Calculated properties

* Ag2SnSbTe4 [P2/m, monoclinic]: AM05 (remark: doubtful: it includes the strain energy of another functional's geometry) formation energy -0.12 eV per atom
* ordered Mg0.5Hg0.5Se [P-4m2, tetragonal]: TM formation energy -0.67 eV per atom